With r²SCAN, we obtain for Ga5Re4Si3 in P4mm a density ρ of 11.81 g/cm3, an E_hull (compound itself excluded from the hull) of 59 meV/atom, a cohesive energy per atom of 5.08 eV per atom and a DOS(EF) of 0.38 per eV per atom.
Calculations on AlCaTeI3(101) surface in P2_1/m with r²SCAN+rVV10 yield a surface energy γ of 0.22 J m⁻².